Calculated properties

crystal & symmetry & theory & DOS within ~0.2 eV of E$_F$ [states/eV per atom] & near-E$_F$ spin polarization [%] & largest atomic spin magnetic moment [μB] \\
\hline
orthorhombic Ni$_2$AuCu & Cmmm & HSE & 0.237 & -17.44 & 0.961 \\